DFT results

luzonite-type Ga0.75Al0.25As, Ag atom occupying a Ga lattice site (Ag_Ga), chemically ordered alloy by DD-RSH-CAM -> minimum Ag–As interatomic distance in charge state +1 2.58 Å, Δr(Ag) from the lattice site, q = +1 0.01 Å, minimum Ag–As interatomic distance in charge state 0 2.52 Å, Δr(Ag) from the lattice site, q = 0 0.07 Å, minimum Ag–As interatomic distance in charge state -1 2.52 Å, Δr(Ag) from the lattice site, q = -1 0.01 Å